Computed values

crystal & system & method & remark & binding energy E_b of the zinc 2p3/2 level with respect to the vacuum level of the surface without adsorbates (calibrated to one measured line) [eV] \\
\hline
hydroxylated wurtzite ZnO(0001) with a bridging OH density of 5.6 × 10¹⁴ cm⁻² & surface Zn atom (bonded to 3 O, and to F of the adsorbate; 1.5 Å below the adsorbate-free surface's top heavy atom) beside intact adsorbed BF3, coverage 0.92 per nm² & HSE06 ΔSCF on r2SCAN+rVV10 geometries & its lab check passed, but had no case like this; the slab has an unscreened polarization field; the slab's own field lowers the top's lines by roughly 0.2 eV against the substrate's; its calibration, in a metal, may not carry over; a bond of the surface opens & 1024.51 \\